Computed values

Cmcm La3TaO7(110) on Cmcm AgCuS(100) by r2SCAN+rVV10 with HSE06 band edges => valence offset (film less substrate) -1.52 eV, conduction offset (film less substrate) 2.28 eV
Zr(0001) on Sr-ended SrZrO3(010) (orthorhombic perovskite structure) by r2SCAN+rVV10 with HSE06 band edges => electron barrier 0.71 eV
ScAl3(110) (Pm-3m)/YScO3(001) (Pnma) stack by r2SCAN+rVV10 => shortest distance across 1.96 Å, interface dipole 0.00 eV
In0.25Al0.0625Ga0.6875Sb/GaSb0.8125As0.1875 heterostructure, strained to GaSb (001) by HSE06 + spin-orbit coupling => electron barrier from the first layer into the second -0.205 eV, hole barrier from the first layer into the second 0.092 eV, calculated first layer's gap 0.484 eV, calculated second layer's gap 0.371 eV
a-Ga0.9Sn0.1O1.55/4H-SiC by r2SCAN (remark: a learned potential made the glass) => insulator density 5.217 g/cm³, insulator's optical permittivity 3.542
OsW gate electrode on a-HfO2 by r2SCAN (remark: a learned potential made the glass) => work function of the parted electrode 4.476 eV, unrelaxed work of separation 2.877 J/m²
NiSi2(110) (Fm-3m)/CsGeI3(11-20) (R3m) stack by r2SCAN+rVV10 => shortest distance across 2.67 Å, interface dipole 0.08 eV
film of Gd3Si5 on AlSb(001) by r2SCAN with HSE06 band edges (remark: this method failed a lab check: a barrier's change between two contacts on one III–V crystal; this method failed a lab check: a barrier's change between two nitrides or other such compounds on Si or Ge; 4f levels left out) => electron barrier 0.67 eV, hole barrier 0.90 eV